DFT results

AmSi2O2N2 in P1, #1 by r²SCAN -> effective electron mass at 2° to the ab-plane normal 0.44 m_0, electron effective mass at 8° from the a axis 0.63 m_0, conduction-band effective mass 8° off the ac-plane normal 0.78 m_0
bismuthyl fluoride (BiOF) in Pnma, #62 by r2SCAN+rVV10 -> electron effective mass along [100] 0.63 m_0, electron effective mass along b 1.0 m_0, effective electron mass in the c direction 1.5 m_0
SrIr2P2 in P3221, #154 by r²SCAN -> ab-plane effective electron mass 1.0 m_0, effective electron mass in the c direction 0.51 m_0
C9H11IO3 in P-1, #2 by r2SCAN+rVV10 -> effective mass of electrons at an angle of 12° to [11−1] 2.5 m_0, effective mass of electrons at an angle of 2° to [1−10] 4.9 m_0, effective mass of electrons at an angle of 10° to [111] 15 m_0
ZrO2 in Pca21 by r²SCAN -> effective electron mass in the c direction 1.3 m_0, electron effective mass along b 3.6 m_0, electron effective mass along [100] 4.3 m_0
C15H8F3NO2 in Cc, #9 by r2SCAN+rVV10 -> effective electron mass in the c direction 2.7 m_0, electron effective mass along b 3.3 m_0
NaCa2PbCl8 in P2/m by r2SCAN+rVV10 -> effective mass of electrons at an angle of 15° to [101] 6.4 m_0, effective mass of electrons at an angle of 18° to [10−1] 8.5 m_0, electron effective mass along b 9.6 m_0
Cu6WSiS8 in P63mc, #186 by r²SCAN -> ab-plane effective electron mass 6.4 m_0, effective electron mass in the c direction 7.6 m_0
C27H41NO8S in P1, #1 by r2SCAN+rVV10 -> electron effective mass along [100] 3.9 m_0
LiCd2MoF8 in Cmmm, #65 by r2SCAN+U -> effective electron mass in the c direction 0.54 m_0, electron effective mass along b 0.59 m_0, electron effective mass along [100] 0.61 m_0
K2Li(NH2)3 in P42/m, #84 by r²SCAN -> ab-plane effective electron mass 0.52 m_0, effective electron mass in the c direction 0.56 m_0
KGa3 in I-4m2, #119 by r²SCAN -> ab-plane effective electron mass 0.63 m_0, effective electron mass in the c direction 1.8 m_0